Simulation summary

crystal & system & functional & remark & high-frequency relative permittivity ε$_{∞}$ perpendicular to c & high-frequency relative permittivity ε$_{∞}$ along c \\
\hline
wurtzite AlN alloyed with In and Lu at 4.17% and 4.17% of the cation sites, respectively & cell and ions relaxed to zero stress, single Al$_{44}$In$_{2}$Lu$_{2}$N$_{48}$ SQS cell & r²SCAN & the same calculation in r2SCAN+rVV10 missed its lab check & 4.39 & 4.57 \\
wurtzite-type AlN with chromium substituted on 41.7% of the cation sites & cell and ions relaxed to zero stress, single Al$_{28}$Cr$_{20}$N$_{48}$ SQS cell & HSE06 & the same calculation in r2SCAN+rVV10 missed its lab check; an electronic state is unsure & 10.34 & 6.69 \\
wurtzite Al$_{0.67}$Sc$_{0.33}$N with Zn on 18.8% of the cation sites and compensating vacancies on 6.25% of the N sites & cell and ions relaxed to zero stress, single Al$_{23}$Sc$_{16}$Zn$_{9}$N$_{45}$ SQS cell & GGA-PBEsol & the same calculation in r2SCAN+rVV10 missed its lab check & 5.73 & 6.24 \\
wurtzite AlN carrying Mg on the cation sublattice at 2.08% site occupancy and O on the anion sublattice at 2.08% site occupancy & cell and ions relaxed to zero stress, single Al$_{47}$MgN$_{47}$O SQS cell & HSE06 & the same calculation in r2SCAN+rVV10 missed its lab check & 4.10 & 4.28 \\
wurtzite GaN with Er on 33.3% of the cation sites & stress-free, one quasi-random Ga32Er16N48 cell & LDA & the same calculation in r2SCAN+rVV10 missed its lab check & 6.39 & 6.49 \\
wurtzite-type GaN with lanthanum substituted on 33.3% of the cation sites & cell and ions relaxed to zero stress, single Ga$_{32}$La$_{16}$N$_{48}$ SQS cell & LDA & the same calculation in r2SCAN+rVV10 missed its lab check & 7.54 & 7.49 \\
wurtzite-type AlN with scandium substituted on 16.7% of the cation sites & (0001)-oriented film at -2% biaxial strain, single Al$_{40}$Sc$_{8}$N$_{48}$ special quasirandom structure & r2SCAN+rVV10 & this method missed its lab check & 4.57 & 4.79 \\
wurtzite-type GaN with lanthanum substituted on 33.3% of the cation sites & (0001)-oriented film at 0% biaxial strain, single Ga$_{32}$La$_{16}$N$_{48}$ special quasirandom structure & r²SCAN & the same calculation in r2SCAN+rVV10 missed its lab check & 6.83 & 6.81 \\
wurtzite ZnO with Ca on 25% of the cation sites & (0001) film at -1% biaxial strain, one quasi-random Zn36Ca12O48 cell & r²SCAN & the same calculation in r2SCAN+rVV10 missed its lab check & 3.89 & 3.93 \\
wurtzite AlN alloyed with Mg and Ta at 16.7% and 8.33% of the cation sites, respectively & (0001)-oriented film at -3% biaxial strain, single Al$_{36}$Mg$_{8}$Ta$_{4}$N$_{48}$ special quasirandom structure & r²SCAN & the same calculation in r2SCAN+rVV10 missed its lab check & 4.52 & 4.79 \\
wurtzite AlN with La on 16.7% of the cation sites, with the dopants filling adjacent basal planes in turn & stress-free, Al40La8N48 cell & r2SCAN+rVV10 & this method missed its lab check & 5.55 & 5.16 \\
Zr-doped wurtzite Al$_{0.75}$Sc$_{0.25}$N with Zr on 6.25% of cation sites and charge-compensating vacancies on 2.08% of cation sites & (0001)-oriented film at +2% biaxial strain, single Al$_{32}$Sc$_{12}$Zr$_{3}$N$_{48}$ special quasirandom structure & GGA-PBEsol & the same calculation in r2SCAN+rVV10 missed its lab check & 5.54 & 5.99 \\
wurtzite-type AlN with gadolinium substituted on 33.3% of the cation sites & (0001)-oriented film at 0% biaxial strain, single Al$_{32}$Gd$_{16}$N$_{48}$ special quasirandom structure & r2SCAN+rVV10 & this method missed its lab check & 5.44 & 5.48 \\
wurtzite-type Al$_{0.75}$Sc$_{0.25}$N with gallium substituted on 33.3% of the cation sites & cell and ions relaxed to zero stress, single Al$_{20}$Ga$_{16}$Sc$_{12}$N$_{48}$ SQS cell & r²SCAN & the same calculation in r2SCAN+rVV10 missed its lab check & 5.15 & 5.33 \\
wurtzite-type Al$_{0.67}$Sc$_{0.33}$N with gallium substituted on 16.7% of the cation sites & (0001)-oriented film at +2% biaxial strain, single Al$_{24}$Sc$_{16}$Ga$_{8}$N$_{48}$ special quasirandom structure & r2SCAN+rVV10 & this method missed its lab check & 5.22 & 5.48 \\
wurtzite-type GaN with lanthanum substituted on 8.33% of the cation sites & (0001)-oriented film at +1% biaxial strain, single Ga$_{44}$La$_{4}$N$_{48}$ special quasirandom structure & LDA & the same calculation in r2SCAN+rVV10 missed its lab check & 6.26 & 6.32 \\
wurtzite AlN with Mg on 6.25% of the cation sites and W on 2.08% of the cation sites & stress-free, one quasi-random Al44Mg3WN48 cell & r²SCAN & the same calculation in r2SCAN+rVV10 missed its lab check & 4.34 & 4.60 \\
wurtzite AlN with Zn on 16.7% of the cation sites and Ti on 16.7% of the cation sites & (0001) film at -2% biaxial strain, one quasi-random Al32Zn8Ti8N48 cell & LDA & the same calculation in r2SCAN+rVV10 missed its lab check & 5.74 & 6.10 \\
wurtzite-type ZnO with beryllium substituted on 25% of the cation sites & (0001)-oriented film at -3% biaxial strain, single Zn$_{36}$Be$_{12}$O$_{48}$ special quasirandom structure & GGA-PBEsol & the same calculation in r2SCAN+rVV10 missed its lab check & 4.27 & 4.50 \\
wurtzite AlN with Be on 25% of the cation sites and Sn on 25% of the cation sites & stress-free, one quasi-random Al24Be12Sn12N48 cell & LDA & the same calculation in r2SCAN+rVV10 missed its lab check & 5.53 & 5.75 \\
wurtzite AlN alloyed with Li and Ti at 8.33% and 16.7% of the cation sites, respectively & cell and ions relaxed to zero stress, single Al$_{36}$Ti$_{8}$Li$_{4}$N$_{48}$ SQS cell & r²SCAN & the same calculation in r2SCAN+rVV10 missed its lab check & 4.94 & 5.22 \\
wurtzite AlN with Y on 16.7% of the cation sites & (0001) film at -2% biaxial strain, one quasi-random Al40Y8N48 cell & LDA & the same calculation in r2SCAN+rVV10 missed its lab check & 5.07 & 5.24 \\
wurtzite AlN with Ca on 16.7% of the cation sites and Ti on 16.7% of the cation sites & stress-free, one quasi-random Al32Ca8Ti8N48 cell & GGA-PBEsol & the same calculation in r2SCAN+rVV10 missed its lab check & 5.66 & 5.90 \\
wurtzite AlN with Zn on 16.7% of the cation sites and Zr on 16.7% of the cation sites & stress-free, one quasi-random Al32Zn8Zr8N48 cell & r²SCAN & the same calculation in r2SCAN+rVV10 missed its lab check & 5.21 & 5.40 \\
wurtzite-type Al$_{0.75}$Sc$_{0.25}$N with gallium substituted on 8.33% of the cation sites & (0001)-oriented film at -2% biaxial strain, single Al$_{32}$Sc$_{12}$Ga$_{4}$N$_{48}$ special quasirandom structure & GGA-PBEsol & the same calculation in r2SCAN+rVV10 missed its lab check & 5.28 & 5.52 \\
wurtzite Al0.83Sc0.17N with Y on 4.17% of the cation sites & stress-free, one quasi-random Al38Sc8Y2N48 cell & HSE06 & the same calculation in r2SCAN+rVV10 missed its lab check & 4.56 & 4.72 \\
wurtzite GaN with Be on 12.5% of the cation sites and compensating vacancies on 4.17% of the N sites & cell and ions relaxed to zero stress, single Ga$_{42}$Be$_{6}$N$_{46}$ SQS cell & HSE06 & the same calculation in r2SCAN+rVV10 missed its lab check & 4.96 & 5.07 \\
wurtzite GaN with Mg on 16.7% of the cation sites and Ti on 16.7% of the cation sites & (0001) film at 0% biaxial strain, one quasi-random Ga32Mg8Ti8N48 cell & GGA-PBEsol & the same calculation in r2SCAN+rVV10 missed its lab check & 6.33 & 6.61 \\
wurtzite-type GaN with ytterbium substituted on 33.3% of the cation sites & cell and ions relaxed to zero stress, single Ga$_{32}$Yb$_{16}$N$_{48}$ SQS cell & LDA & the same calculation in r2SCAN+rVV10 missed its lab check & 6.24 & 6.38 \\
wurtzite GaN alloyed with Mg and Si at 8.33% and 8.33% of the cation sites, respectively & cell and ions relaxed to zero stress, single Ga$_{40}$Mg$_{4}$Si$_{4}$N$_{48}$ SQS cell & r2SCAN+rVV10 & this method missed its lab check & 5.21 & 5.37 \\
wurtzite AlN with Sr on 12.5% of the cation sites and Zr on 12.5% of the cation sites & stress-free, one quasi-random Al36Sr6Zr6N48 cell & r²SCAN & the same calculation in r2SCAN+rVV10 missed its lab check & 5.03 & 5.17 \\
wurtzite AlN with Sc on 25% of the cation sites, with the dopants filling whole columns along c & stress-free, Al36Sc12N48 cell & HSE06 & the same calculation in r2SCAN+rVV10 missed its lab check & 4.61 & 4.77 \\